Crystal  Symmetry  System  Theory  Remark  Result
La10N2O4Se7S  Cm  -  r2SCAN  doubtful  electron effective mass m* 1.43 m_0
CaNiRuGe2  I-4m2  (100) face, 4.0 Å thick film  vdW-DF-C09  -  average DOS within approximately ±0.2 eV of the Fermi level 0.645 states/eV per atom